{"compound": "Mg2SiSrZn", "space_group": "I4mm, no. 107", "method": "r²SCAN", "formation energy from the elements [eV per atom]": -0.32}
{"compound": "LaScZn2", "space_group": "P4/mmm, no. 123", "method": "r²SCAN", "bulk modulus B [GPa]": 61.3}
{"compound": "Cl10Cs3ORe2", "space_group": "I4/mmm, no. 139", "method": "r2SCAN+rVV10 shifted to the HSE06 gap", "refractive index extrapolated to infinite wavelength": 1.98, "electronic contribution to the dielectric constant": 3.92, "RI at 589 nm": 2.12, "long-wavelength birefringence": 0.330, "birefringence at a wavelength of 589 nm": 0.573, "direct absorption edge (α = 1 μm⁻¹) [eV]": 1.73}
{"compound": "Ca2O6RuYb", "space_group": "P21/c, no. 14", "method": "r²SCAN", "magnitude of the Yb spin magnetic moment with spin-orbit coupling [Bohr magnetons]": 0.83, "magnitude of the Ru spin magnetic moment with spin-orbit coupling [Bohr magnetons]": 1.58}